Relaxed structures from a DFT study of a free-standing 2.99 nm thick (10-10) film of Pt2Al3 (P-3m1); 25 atomic layers, both faces Al-terminated

They can include metastable forms, forms that only their symmetry keeps from distorting, and reference structures, such as a clean host or a free molecule. Many lattices were held, and may come from another functional.

A film (25 Al and 16 Pt atoms), relaxed in PBEsol:
41
Lattice="4.2083 0 0 0 5.1893 0 0 0 44.2" pbc="T T F"
Al 0 0.391 7.564
Pt 2.104 0.77 8.691
Al 2.104 3.273 8.859
Pt 0 4.277 9.934
Al 0 1.784 10.026
Al 2.104 5.183 11.143
Pt 0 0.837 12.399
Al 0 3.348 12.381
Al 2.104 1.823 13.599
Pt 2.104 4.324 13.582
Al 0 5.17 14.821
Pt 2.104 0.851 16.024
Al 2.104 3.352 16.027
Al 0 1.83 17.241
Pt 0 4.33 17.24
Al 2.104 0.001 18.456
Pt 0 0.85 19.67
Al 0 3.353 19.673
Al 2.104 1.832 20.887
Pt 2.104 4.331 20.883
Al 0 0 22.1
Pt 2.104 0.858 23.317
Al 2.104 3.357 23.313
Al 0 1.836 24.527
Pt 0 4.339 24.53
Al 2.104 5.188 25.744
Pt 0 0.859 26.96
Al 0 3.36 26.959
Al 2.104 1.837 28.173
Pt 2.104 4.338 28.176
Al 0 0.019 29.379
Pt 2.104 0.865 30.618
Al 2.104 3.366 30.601
Al 0 1.841 31.819
Pt 0 4.352 31.801
Al 2.104 0.006 33.057
Al 0 3.406 34.174
Pt 0 0.912 34.266
Al 2.104 1.917 35.341
Pt 2.104 4.419 35.509
Al 0 4.798 36.636

A film (25 Al and 16 Pt atoms), relaxed in r2SCAN:
41
Lattice="4.2083 0 0 0 5.1893 0 0 0 44.2" pbc="T T F"
Al 0 0.391 7.575
Pt 2.104 0.776 8.679
Al 2.104 3.273 8.864
Pt 0 4.268 9.936
Al 0 1.784 10.024
Al 2.104 5.182 11.141
Pt 0 0.848 12.398
Al 0 3.351 12.381
Al 2.104 1.823 13.6
Pt 2.104 4.315 13.582
Al 0 5.169 14.821
Pt 2.104 0.859 16.022
Al 2.104 3.354 16.027
Al 0 1.827 17.24
Pt 0 4.321 17.242
Al 2.104 5.187 18.456
Pt 0 0.86 19.67
Al 0 3.354 19.671
Al 2.104 1.83 20.886
Pt 2.104 4.323 20.886
Al 0 0 22.1
Pt 2.104 0.867 23.314
Al 2.104 3.359 23.314
Al 0 1.835 24.529
Pt 0 4.33 24.53
Al 2.104 0.002 25.744
Pt 0 0.868 26.958
Al 0 3.362 26.96
Al 2.104 1.835 28.173
Pt 2.104 4.33 28.178
Al 0 0.02 29.379
Pt 2.104 0.874 30.618
Al 2.104 3.367 30.6
Al 0 1.838 31.819
Pt 0 4.341 31.802
Al 2.104 0.008 33.059
Al 0 3.405 34.176
Pt 0 0.921 34.264
Al 2.104 1.916 35.336
Pt 2.104 4.413 35.521
Al 0 4.798 36.625
